| compound | system | method | remark | result |
|---|---|---|---|---|
| amorphous SiO2 with 4.1 OH per nm² | C atom (in a molecule with no bond to the surface; bonded to H, 2 C and Ru; one of 10 alike) of intact adsorbed RuCp2, coverage 0.69 per nm² | r²SCAN ΔSCF on r²SCAN+rVV10 geometries | its lab check passed, but had no case like this; one small patch, and a learned potential made the glass; the surface is metastable, as it has a lower form | EB(C 1s) (adsorbate-free surface E_vac = 0, calibrated to one experimental line) 290.28 eV |
| amorphous InGaZnO4 (cooled at 3 K/ps) | O atom (bonded to 2 In and 1 Ga; 3.74 Å from the defect) at interstitial H (charge +1; as a hydroxyl; nearest metals In at 2.3 Å, Zn at 2.4 Å, Zn at 2.4 Å, Ga at 2.7 Å and In at 2.8 Å) | HSE06 on r²SCAN geometries | such values missed their lab check; a learned potential made the glass; includes a lasting rearrangement of the glass | C_Q(¹⁷O) 4.22 MHz |